DFT results

Formula & Space group & System & Functional & Remark & Result \\
\hline
elpasolite K2LiAlH6 & - & Co_Li defect, site fraction 1/4 & DFT (PBEsol) & - & total magnetic moment per cell 2 μB; largest atomic spin magnetic moment 1.626 μB \\
SnGe2Se2Te(110) & Cmc21 & t_film = 11.4 Å & r2SCAN meta-GGA & - & VBM depth below vacuum 4.62 eV \\
Pt2Au2Cu3 & P-1 & - & SOGGA & - & N(E) within ~0.4 eV of EF 0.460 states/eV per atom \\
chalcopyrite-type CuPN2 & - & Cr_P defect, site fraction 1/8 & HSE06 hybrid DFT & - & calculated widest gap in the density of states around EF 1.283 eV; calculated gap between the highest occupied and lowest unoccupied levels 0.669 eV; total magnetic moment per cell 1 μB \\
Ca3Pd2Au7(100) & C2/m & t_film = 9.0 Å & DFT (PBEsol) & - & N(E) within ~0.2 eV of EF 0.350 states/eV per atom \\
Ti6In2N & - & (111)-cut slab, around 10 Å in thickness, indices relative to the ordered structure's axes, outermost In exchanged for Fe & DFT (PBEsol) & - & magnetic moment per atom 0.23 μB/atom \\
ZrTiO4 (zirconium titanate) & P-421m & (100) slab, t_film = 9.4 Å & rSCAN & doubtful: it includes the strain energy of another functional's geometry & E_surf 1.04 J/m² \\
Tl5Br4I(110) & I4/mmm & t_film = 10.0 Å & PET-MAD-S 1.6 (machine-learned potential) & - & E_surf 0.09 J/m² \\
MgB7 & Imma & Zn substituting for B (site 1 of 5), 1 in 28 & r2SCAN meta-GGA & - & unit cell dimension a 6.021 angstrom; unit cell dimension b 10.56 angstrom; lattice parameter c 8.174 angstrom; ⟨d⟩ from the doped site to its 6 NNs 2.076 angstrom; volumetric strain based on volume per atom 3.137 % \\
VRh6Al & P4/mmm & Ni_Rh defect (site 2 of 2), site fraction 1/24 & AM05 & - & N(E) within ~0.4 eV of EF 0.860 states/eV per atom \\
Co7Al11Ge & P1 & intermediate defect pair & DFT-LDA & - & N(E) within ~0.4 eV of EF 0.542 states/eV per atom \\
La2Ir4CuP3 & P-4m2 & Sb substituting for P (5-fold site), 1 in 9 & DFT (PBEsol) & - & substitution energy E_sub 1.30 eV \\
In2Ga2SSe3 & Pm & - & PET-OMat-S+D3(BJ) (machine-learned potential) & without LO-TO splitting & top zone-centre optical mode 286 cm-1 \\
Ba3FeN3 & P63/m & S_N defect, site fraction 1/12 & DFT (PBEsol) & - & unit cell dimension a 8.017 angstrom; lattice parameter c 5.587 angstrom; mean separation between the doped site and its nearest neighbour (NN) 2.134 angstrom; volumetric strain based on volume per atom 3.627 % \\
Pd8In & - & (110)-cut slab, t_film ≈ 12 Å, surface ∥ parent {100}_cubic, outermost Pd → Cu & DFT (PBEsol) & - & work function 4.42 eV \\
InGaZnO4 & R3m & substitutional boron on the zinc site, substituted fraction x = 1/4 & r2SCAN meta-GGA & - & unit cell dimension a 3.320 angstrom; lattice parameter c 24.94 angstrom; ⟨d⟩ from the doped site to its 4 NNs 1.527 angstrom; volumetric strain based on volume per atom -2.675 % \\